Simulation summary

formula & symmetry & case & functional & result \\
\hline
KBaBi (11-20) & P63/mmc & 12.1 Å slab & DFT (PBEsol) & calculated energy band gap 0.00 eV \\
CuP2O4H4 & P21/c & neutral V_O center (site 2 of 2), 44-atom simulation cell & HSE06+D3(BJ) & calculated HOMO-LUMO gap 3.087 eV; total magnetization of the cell 4 Bohr magnetons; largest on-site spin moment 0.777 Bohr magnetons \\